Formula & Space group & Case & Functional & Atomic volume [Å³ per atom] \\
\hline
In$_{4}$N$_{3}$As & P3m1, No. 156 & - & LDA & 17.4 \\
ordered Sn$_{0.25}$Ge$_{0.75}$O$_{2}$ & Immm, No. 71 & - & optB88-vdW & 10.4 \\
V$_{2}$Zr$_{2}$CN & P2/m, No. 10 & - & r2SCAN+D3(BJ) & 13.4 \\
ordered Ga$_{0.75}$Al$_{0.25}$P & P$\bar{4}$m2, No. 115 & biaxial ε$_{∥}$ = +0.75%, (001) plane & PBEsol & 20.3 \\
Ti$_{3}$S$_{3}$Se$_{2}$Te & P3m1, No. 156 & - & rVV10 & 22.0 \\
Al$_{2}$GaPSb$_{2}$ & P3m1, No. 156 & biaxial ε$_{∥}$ = +3.6%, (0001) plane & PET-OMAD-S (machine-learned potential) & 27.4 \\
ordered Ba$_{0.5}$Ca$_{0.5}$Mg & P4/mmm, No. 123 & - & MACE-MPA-0 (machine-learned potential) & 36.3 \\
BeNaP & P$\bar{6}$m2, No. 187 & - & r2SCAN & 17.3 \\